Simulation summary

amorphous InGaZnO4, In atom (with a share of the trapped electrons; neighbours O at 2.14, 2.18, 2.30 and 2.32 Å; nearest metal Ga at 2.61 Å; 1.52 Å from the defect) at an O vacancy holding one H (charge -1; as H on metal; the missing O was bonded to 1 In, 1 Ga and 1 Zn; nearest metals In at 1.5 Å, Ga at 1.6 Å, Ga at 2.6 Å, Ga at 3.5 Å and Ga at 3.6 Å) by HSE06 on r2SCAN geometries (remark: such values missed their lab check, which had only other elements; a learned potential made the glass; the structure isn't a minimum in HSE06; metals trap two of the electrons, and in HSE06 such forms are almost never as stable as charge +1) -> quadrupole coupling constant C_Q of ¹¹⁵In -292 MHz, EFG asymmetry parameter η 0.53